DFT results

Within WC, cubic Pd2AuZn (Fm-3m) (remark: doubtful: it includes the strain energy of another functional's geometry) is found to have an E_f of -0.33 eV atom⁻¹.
Within DFT-r2SCAN, tetragonal Y2ZrAs3 (I4/mmm) is found to have an E_f of -1.63 eV atom⁻¹.
A neutral Sn vacancy in Cu2ZnSnS4 (I-4) (32-atom cell, from the pure elements) was studied in DFT (LDA) (remark: doubtful: it includes the strain energy of another functional's geometry), where its formation energy equals 3.69 eV.
tetragonal Ti5Se4 (I4/m) was studied in LAK (remark: doubtful: it includes the strain energy of another functional's geometry), where its E_f equals -1.02 eV atom⁻¹.